DFT results

r2SCAN+rVV10 run on SiS2 (P-4m2) finished: magnetic moment = 0.00 μB per atom